Computed values

## the fourth transition state in the aqueous cleavage of the Si-N bond of Si(NHSiH3)2F-NHSiH3 (a cluster model of silicon nitride) by water (helped by H3PO4), 3 further explicit waters, etchant at 1 mol/L, associative path; at this point: Si-O forms
ωB97M-V/SMD//B3LYP-D4 results
Si-N Wiberg bond order (bond to the leaving group): 0.54
partial charge on the central Si from IAO population analysis: 1.82 e
q$_{IAO}$(leaving N): -0.93 e
Wiberg bond order (WBO) of the forming silicon–oxygen bond: 0.04

## NaAuSn in Pnma, No. 62, r²SCAN geometry, b < a < c setting
HSE06 + Boltzmann transport with a constant mean free path results
remark: not checked against measurements
three-axis-averaged transverse orbital Δρ/ρ(0) at Bℓ = 100 T nm (ℓ the mean free path): 1.3 %
three-axis-averaged transverse orbital Δρ/ρ(0) at Bℓ = 1000 T nm (ℓ the mean free path): 37 %
longitudinal orbital MR ratio [ρ(B) − ρ(0)]/ρ(0) at Bℓ = 100 T nm, three-axis mean: 0.60 %
longitudinal orbital MR ratio [ρ(B) − ρ(0)]/ρ(0) at Bℓ = 1000 T nm, three-axis mean: 11 %

## thermal ALD of RhSi on Si-terminated MnP-type RhSi(011) (b < a < c) using CpRh(CO)2 followed by Si$_{3}$H$_{8}$, doses: 10 Pa for 2 s then 100 Pa for 10 s, with 5 s purges
a mean-field microkinetic model on optB88-vdW//rev-vdW-DF2 (worse than guessing on published processes) results
remark: this model missed its lab check; the model has no sink for the precursor's carbon, so any that stays limits growth; no growth of RhSi, with solid SiC favoured; that may be false, as this functional puts deposition too far uphill; not yet steady
net areal density of Rh atoms added per cycle at 100 °C: 0.00 atoms/nm²
net areal density of Si atoms added per cycle at 100 °C: 0.0057 atoms/nm²

## substrate-free ultrathin HfO$_{2}$ film (polar orthorhombic Pmn21 parent phase, (100) orientation, 8 cation layers), indexing cell: 3.4 × 5.1 × 3.8 Å, adsorbates: none
r2SCAN+rVV10 results
remark: not checked against measurements; the k-mesh can miss a band edge
IP (average of both sides): 5.66 eV
electron affinity averaged over both surfaces: 1.97 eV
computed energy gap (counting any surface states): 3.69 eV

## the second transition state in the aqueous cleavage of the In-P bond of In(OH)2(H2O)-PH2 (a cluster model of InP) by HBr, 3 further explicit waters, etchant at 1 mol/L, its parts already together, a path on which the metal first binds the new group; at this point: In-O forms, In-P breaks and H transfer
ωB97M-V/SMD//B3LYP-D4 results
In-P Wiberg bond order (bond to the leaving group): 0.18
partial charge on the central In from IAO population analysis: 1.37 e
q$_{IAO}$(leaving P): -0.60 e
Wiberg bond order (WBO) of the forming indium–oxygen bond: 0.29

## Ti$_{2}$AlN in P6$_{3}$/mmc, No. 194
DFT-r2SCAN results
unit cell dimension a: 2.977 Å
unit cell dimension c: 13.621 Å
measured: a = 2.989, c = 13.614 Å (211 MAX phase)

## the reaction NH2NH* → NH2* + NH* on Ru(10-15)
rev-vdW-DF2 results
remark: not checked against measurements
surface reaction energy ΔE, each adsorbate in its own cell: -1.92 eV

## clean (110) surface of RuAl, C atom (in CH3; bonded to 3 H, and to 2 Ru of the surface) of reacted SiMe3Cl (split into C2H6Si (on Ru), CH3 (on Ru) and Cl (on Al and Ru)), adsorption density 1.00 nm⁻²
RPBE ΔSCF on r2SCAN+rVV10 geometries results
remark: not checked against measurements; other products may be lower
ΔBE(C 1s) vs. C bonded to 3 H and Si in Me3SiCl(g) after adding Φ of the adsorbate-free surface: -1.63 eV

## TaCl$_{2}$ on Al-terminated Al$_{3}$Ta(110)
rev-vdW-DF2 results
remark: this method missed its lab check
formation energy, ΔE$_{form}$, using solid Ta, HCl gas and H$_{2}$ gas as references: -2.22 eV

## W-substitutional Na in freestanding ML 2H-WS$_{2}$
r2SCAN+rVV10+SOC results
remark: such values missed their lab check
(-1/-2) level relative to the valence band maximum: 1.86 eV
(-1/-2) level's depth below the conduction band minimum: -0.15 eV
Fermi-level position of the -1/-2 charge-state transition, with the vacuum level as zero: -3.86 eV

## vapor-phase In(SiH$_{3}$) splitting into one indium atom and SiH$_{3}$
PBE0-D3(BJ)//ωB97X-D3(BJ) results
remark: not checked against measurements
bond dissociation energy D_0: 2.03 eV

## the gas-phase dissociation ZnF → Zn + F
CCSD(T)//ωB97X-D3(BJ) results
remark: not checked against measurements
bond dissociation energy D_0: 2.95 eV